First-principles data

Crystal	Space group	Theory	Result
SnHg$_{3}$STe$_{3}$	#25	N12	average volume per atom 27.5 Å³ per atom
MgRh$_{2}$In	#166	SevenNet-0 (machine-learned potential)	highest zone-center phonon frequency of the computed cell 277.8 cm⁻¹